According to ωB97M-V//ωB97X-D3(BJ) (ωB97X-V for some structures), the gas-phase ligand exchange MoO(CH3)2Cl2 + Al(CH3)3 → MoO(CH3)3Cl + Al(CH3)2Cl has an Eckart κ(T) for the highest transition state at T = 100 °C of 1, an Eckart κ(T) for the highest transition state at T = 200 °C of 1, an Eckart κ(T) for the highest transition state at T = 300 °C of 1 and an Eckart κ(T) for the highest transition state at T = 400 °C of 1.
At the ωB97M-V//ωB97X-D3(BJ) level, the gas-phase reaction CoCp(CO) + Si(OOH)(OSiH3)3 → CoH(OOSi(OSiH3)3)Cp(CO) (second reactant: a molecular model of a hydroperoxide; surface modeled: silica) shows an Eckart tunnelling factor κ for the highest singlet-path TS at 100 °C of 2.8, an Eckart tunnelling factor κ for the highest singlet-path TS at 200 °C of 1.8, an Eckart tunnelling factor κ for the highest singlet-path TS at 300 °C of 1.5 and an Eckart tunnelling factor κ for the highest singlet-path TS at 400 °C of 1.3.
At the ωB97M-V//ωB97X-D3(BJ) level, the protonolysis reaction WCl5 + CH3C(O)OH → W(CH3C(O)O)Cl4 + HCl in the gas phase shows an Eckart κ(T) for the highest transition state at T = 100 °C of 1, an Eckart κ(T) for the highest transition state at T = 200 °C of 1, an Eckart κ(T) for the highest transition state at T = 300 °C of 1 and an Eckart κ(T) for the highest transition state at T = 400 °C of 1.
According to ωB97M-V//ωB97X-D3(BJ), the protonolysis reaction TiI4(g) + HBr(g) → TiBrI3(g) + HI(g) has an Eckart κ(T) for the highest transition state at T = 100 °C of 1.2, an Eckart κ(T) for the highest transition state at T = 200 °C of 1.1, an Eckart κ(T) for the highest transition state at T = 300 °C of 1.1 and an Eckart κ(T) for the highest transition state at T = 400 °C of 1.1.
At the ωB97M-V//ωB97X-D3(BJ) level, the gas-phase reaction between Al(C2H5)3 and CF3 yielding Al(C2H4)(C2H5)2 and CHF3 by abstraction shows an Eckart κ(T) for the highest transition state at T = 100 °C of 1.9, an Eckart κ(T) for the highest transition state at T = 200 °C of 1.5, an Eckart κ(T) for the highest transition state at T = 300 °C of 1.3 and an Eckart κ(T) for the highest transition state at T = 400 °C of 1.2.
At the ωB97M-V//ωB97X-D3(BJ) level, the gas-phase abstraction reaction between Sb(N(CH3)2)3 and hydrogen atoms producing Sb(CH3NCH2)(N(CH3)2)2 plus H2 shows an Eckart κ(T) for the highest transition state at T = 100 °C of 1.9, an Eckart κ(T) for the highest transition state at T = 200 °C of 1.5, an Eckart κ(T) for the highest transition state at T = 300 °C of 1.3 and an Eckart κ(T) for the highest transition state at T = 400 °C of 1.2.
At the ωB97M-V//ωB97X-D3(BJ) level, the protonolysis reaction WO(NH2)2F2(g) + NH3(g) → WO(NH2)3F(g) + HF(g) shows an Eckart κ(T) for the highest transition state at T = 100 °C of 1, an Eckart κ(T) for the highest transition state at T = 200 °C of 1, an Eckart κ(T) for the highest transition state at T = 300 °C of 1 and an Eckart κ(T) for the highest transition state at T = 400 °C of 1.
At the ωB97M-V//ωB97X-D3(BJ) level, the gas-phase oxidative addition TaHCp2 + CH4 → TaH2(CH3)Cp2 shows an Eckart tunnelling factor κ for the highest singlet-path TS at 100 °C of 1.8, an Eckart tunnelling factor κ for the highest singlet-path TS at 200 °C of 1.5, an Eckart tunnelling factor κ for the highest singlet-path TS at 300 °C of 1.3 and an Eckart tunnelling factor κ for the highest singlet-path TS at 400 °C of 1.2.
At the ωB97M-V//ωB97X-D3(BJ) level, the gas-phase protolysis Rh(C2H4)2(acac) + N2H4 → Rh(NH2NH)(C2H4)2 + Hacac (Hacac: acetylacetone (enol), acac: acetylacetonate) shows an Eckart κ(T) for the highest transition state at T = 100 °C of 1, an Eckart κ(T) for the highest transition state at T = 200 °C of 1, an Eckart κ(T) for the highest transition state at T = 300 °C of 1 and an Eckart κ(T) for the highest transition state at T = 400 °C of 1.
At the ωB97M-V//ωB97X-D3(BJ) level, the gas-phase ligand exchange WH2Cp2 + SiH3N(CH3)2 → WH(N(CH3)2)Cp2 + SiH4 shows an Eckart κ(T) for the highest transition state at T = 100 °C of 1.2, an Eckart κ(T) for the highest transition state at T = 200 °C of 1.1, an Eckart κ(T) for the highest transition state at T = 300 °C of 1.1 and an Eckart κ(T) for the highest transition state at T = 400 °C of 1.1.
According to ωB97M-V//ωB97X-D3(BJ), the gas-phase protolysis AlH(CH3CH(CH3)O)(CH3) + H2 → AlH2(CH3CH(CH3)O) + CH4 has an Eckart κ(T) for the highest transition state at T = 100 °C of 5.9, an Eckart κ(T) for the highest transition state at T = 200 °C of 2.6, an Eckart κ(T) for the highest transition state at T = 300 °C of 1.9 and an Eckart κ(T) for the highest transition state at T = 400 °C of 1.6.
According to ωB97M-V//ωB97X-D3(BJ), the gas-phase ligand exchange Ta((CH3)3CN)(N(CH3)2)3 + BCl3 → Ta((CH3)3CN)(N(CH3)2)2Cl + BCl2N(CH3)2 has an Eckart κ(T) for the highest transition state at T = 100 °C of 1, an Eckart κ(T) for the highest transition state at T = 200 °C of 1, an Eckart κ(T) for the highest transition state at T = 300 °C of 1 and an Eckart κ(T) for the highest transition state at T = 400 °C of 1.
At the ωB97M-V//ωB97X-D3(BJ) level, the protonolysis reaction GeH2(NH2)2(g) + NH3(g) → GeH(NH2)3(g) + H2(g) shows an Eckart κ(T) for the highest transition state at T = 100 °C of 4.1, an Eckart κ(T) for the highest transition state at T = 200 °C of 2.2, an Eckart κ(T) for the highest transition state at T = 300 °C of 1.7 and an Eckart κ(T) for the highest transition state at T = 400 °C of 1.4.
According to ωB97M-V//ωB97X-D3(BJ), the gas-phase reaction between CrO2Cl2 and BCl3 yielding the addition product CrO(BCl2O)Cl3 has an Eckart κ(T) for the highest transition state at T = 100 °C of 1, an Eckart κ(T) for the highest transition state at T = 200 °C of 1, an Eckart κ(T) for the highest transition state at T = 300 °C of 1 and an Eckart κ(T) for the highest transition state at T = 400 °C of 1.
At the ωB97M-V//ωB97X-D3(BJ) level, the gas-phase oxidative addition of HI to the iridium complex Ir(hfac)(CO)2, yielding IrH(hfac)I(CO)2 (hfac: hexafluoroacetylacetonate) shows an Eckart κ(T) for the highest transition state at T = 100 °C of 1, an Eckart κ(T) for the highest transition state at T = 200 °C of 1, an Eckart κ(T) for the highest transition state at T = 300 °C of 1 and an Eckart κ(T) for the highest transition state at T = 400 °C of 1.
According to ωB97M-V//ωB97X-D3(BJ), the protonolysis reaction WCl2I3(g) + HI(g) → WClI4(g) + HCl(g) has an Eckart κ(T) for the highest transition state at T = 100 °C of 1.3, an Eckart κ(T) for the highest transition state at T = 200 °C of 1.2, an Eckart κ(T) for the highest transition state at T = 300 °C of 1.1 and an Eckart κ(T) for the highest transition state at T = 400 °C of 1.1.
According to ωB97M-V//ωB97X-D3(BJ), InH(CH3)2 + SiH4 → InH2(CH3) + SiH3CH3 (gas-phase ligand exchange) has an Eckart κ(T) for the highest transition state at T = 100 °C of 1.1, an Eckart κ(T) for the highest transition state at T = 200 °C of 1.1, an Eckart κ(T) for the highest transition state at T = 300 °C of 1.1 and an Eckart κ(T) for the highest transition state at T = 400 °C of 1.
At the ωB97M-V//ωB97X-D3(BJ) level, TaH(CH3)2Cl2 + AlH3 → TaH2(CH3)Cl2 + AlH2(CH3) (gas-phase ligand exchange) shows an Eckart κ(T) for the highest transition state at T = 100 °C of 1, an Eckart κ(T) for the highest transition state at T = 200 °C of 1, an Eckart κ(T) for the highest transition state at T = 300 °C of 1 and an Eckart κ(T) for the highest transition state at T = 400 °C of 1.
According to ωB97M-V//ωB97X-D3(BJ) (ωB97X-V for some structures), the gas-phase silylation MoI4 + SiHCl3 → Mo(SiCl3)I3 + HI has an Eckart κ(T) for the highest transition state at T = 100 °C of 1.1, an Eckart κ(T) for the highest transition state at T = 200 °C of 1.1, an Eckart κ(T) for the highest transition state at T = 300 °C of 1 and an Eckart κ(T) for the highest transition state at T = 400 °C of 1.
At the ωB97M-V//ωB97X-D3(BJ) level, the gas-phase reaction between WO2Cl2 and HBr yielding the addition product WO(OH)BrCl2 shows an Eckart κ(T) for the highest transition state at T = 100 °C of 2.6, an Eckart κ(T) for the highest transition state at T = 200 °C of 1.8, an Eckart κ(T) for the highest transition state at T = 300 °C of 1.5 and an Eckart κ(T) for the highest transition state at T = 400 °C of 1.3.
At the ωB97M-V//ωB97X-D3(BJ) level, the gas-phase ligand exchange NiCl2 + GeH4 → NiHCl + GeH3Cl shows an Eckart κ(T) for the highest transition state at T = 100 °C of 1, an Eckart κ(T) for the highest transition state at T = 200 °C of 1, an Eckart κ(T) for the highest transition state at T = 300 °C of 1 and an Eckart κ(T) for the highest transition state at T = 400 °C of 1.
According to ωB97M-V//ωB97X-D3(BJ), the gas-phase silylation Sc(Me-amd)Cp2 + SiH4 → Sc(Me-amd)(SiH3)Cp + CpH (Me-amd: N,N'-dimethylacetamidinate) has an Eckart κ(T) for the highest transition state at T = 100 °C of 1, an Eckart κ(T) for the highest transition state at T = 200 °C of 1, an Eckart κ(T) for the highest transition state at T = 300 °C of 1 and an Eckart κ(T) for the highest transition state at T = 400 °C of 1.
According to ωB97M-V//ωB97X-D3(BJ), the gas-phase protolysis SiH(N(CH3)2)3 + N2H4 → Si(N(CH3)2)3(NHNH2) + H2 has an Eckart κ(T) for the highest transition state at T = 100 °C of 3.6, an Eckart κ(T) for the highest transition state at T = 200 °C of 2.1, an Eckart κ(T) for the highest transition state at T = 300 °C of 1.6 and an Eckart κ(T) for the highest transition state at T = 400 °C of 1.4.
According to ωB97M-V//ωB97X-D3(BJ), the gas-phase oxidative addition IrCl3 + SiH2Cl2 → Ir(SiH2Cl)Cl4 has an Eckart κ(T) for the highest transition state at T = 100 °C of 1, an Eckart κ(T) for the highest transition state at T = 200 °C of 1, an Eckart κ(T) for the highest transition state at T = 300 °C of 1 and an Eckart κ(T) for the highest transition state at T = 400 °C of 1.